DFT results

DFT (PBEsol) predicts that Sr4PbO6 (strontium lead oxide) (space group R-3c) has a formation energy of -2.37 eV per atom.
r2SCAN meta-GGA predicts that ScGeSe (space group P4/nmm) has a density of states within about 0.4 eV of the Fermi level of 0.351 states/eV per atom.
optB88-vdW predicts that a (110) slab of Pd3In2Sb (palladium indium antimonide) (around 12 Å in thickness, indices relative to the ordered structure's axes) has a density of states within about 0.2 eV of the Fermi level of 0.476 states/eV per atom.
HSE06 hybrid DFT predicts that a neutral In vacancy (VIn) in CaInGe (calcium indium germanide) (space group P63/mmc) (36-atom host supercell) has a density of states within about 0.4 eV of the Fermi level of 0.166 states/eV per atom.
HSE06 hybrid DFT gives the Au-Ag-In compound Au3Ag5In4 (space group P3m1) a density of states within about 0.4 eV of the Fermi level of 0.253 states/eV per atom.
HSE06 hybrid DFT predicts that the Ca-Mg-Sc-Ru compound CaMg26Sc18Ru9 (space group P4/mmm) has a density of states within about 0.4 eV of the Fermi level of 0.344 states/eV per atom.
HSE06 hybrid DFT predicts that the (110) surface plane of Ta-Nb-Mn compound TaNb2Mn3 (space group P4/mmm) (d_slab = 4.3 Å) has a net magnetic moment of 0.89 μB per atom.
optPBE-vdW predicts that substitutional Al (AlAu) in gold (space group Im-3m) (1 out of 32) has a density of states within about 0.4 eV of the Fermi level of 0.300 states/eV per atom.
r2SCAN+D3(BJ) predicts that a Pb-on-Ga substitution (PbGa) (site 2 of 3) in In3Ga3SeTe5 (space group Cm) (1 out of 9) has a lattice constant a of 18.15 Å, a lattice constant b of 4.169 Å, a lattice constant c of 10.70 Å, a mean distance from the doped site to its 4 nearest neighbours of 2.931 Å and a change in volume per atom of 1.381 %.
r2SCAN meta-GGA predicts that the (11-20) surface plane of Co-Cu compound Co3Cu4 (space group R3m) (d_slab = 3.7 Å) has a mean distance to the nearest neighbour of 2.364 Å, a distance between the film's outermost nuclei of 2.457 Å and a shortest distance between two atoms of 2.137 Å.
r2SCAN meta-GGA gives a Ca-on-Ba substitution (CaBa) in BaLaTi2O5 (barium lanthanum titanium oxide) (space group P4/mmm) (1 out of 4) a lattice constant a of 3.959 Å, a lattice constant c of 7.662 Å, a mean distance from the doped site to its 12 nearest neighbours of 2.819 Å and a change in volume per atom of -1.195 %.
DFT-LDA gives a Zn-on-Al substitution (ZnAl) (next to 8 Ni) in Ni-Cu-Al compound Ni3CuAl4 (space group Pmmm) (1 out of 16) (remark: doubtful: it includes the strain energy of another functional's geometry) a substitution energy of 0.65 eV.
DFT (PBEsol) predicts that Ba2HoNbO6 (space group Fm-3m) has a largest spin moment on one atom of 3.837 μB.
DFT-LDA predicts that the Ca-Pb compound CaPb (space group P4/mmm) (remark: doubtful: it includes the strain energy of another functional's geometry) has a formation energy of -0.62 eV per atom. Measurements on it find a formation enthalpy of -28.6 kcal/mol (298 K).
HSEsol gives the (110) surface of HfZr4C4N (space group I4/mmm) (9.3 Å film) (remark: doubtful: it includes the strain energy of another functional's geometry) a surface energy of 1.83 J/m².
DFT (PBEsol) predicts that Fr2NaLi3P2 (francium sodium lithium phosphide) (space group Pm) has a density of 4.296 g/cm³, a mean distance to the nearest neighbour of 2.793 Å, a lattice constant a of 6.784 Å, a lattice constant b of 4.491 Å, a lattice constant c of 7.001 Å and a β of the conventional cell of 90.55 °.